amorphous TaN with one Ta atom replaced by K, arithmetic mean over sites | RPBE on r2SCAN geometries (remark: not checked against measurements; a learned potential made the glass; some hops don't start from their lowest state; some hops differ from the host atom's; only 1 site gave a value; sites were chosen for an easy hop of the host's atom) | dopant–vacancy pair binding energy, adjacent Ta vacancy, positive if attractive 0.82 eV
amorphous Ta39Al14N47 with one Ta atom replaced by La, arithmetic mean over sites | PBEsol on r2SCAN geometries (remark: not checked against measurements; a learned potential made the glass; only 2 sites gave a value; sites were chosen for an easy hop of the host's atom) | dopant–vacancy pair binding energy, adjacent Ta vacancy, positive if attractive 0.51 eV | ΔQ relative to Ta self-diffusion (ΔE_m − E_b, vacancy mechanism, E_b > 0 for attraction) -0.89 eV
amorphous Cu50Ta50 with one Ta atom replaced by P, arithmetic mean over sites | r2SCAN meta-GGA (remark: not checked against measurements; a learned potential made the glass; some hops differ from the host atom's; only 1 site gave a value; sites were chosen for an easy hop of the host's atom) | dopant–vacancy pair binding energy, adjacent Ta vacancy, positive if attractive 0.05 eV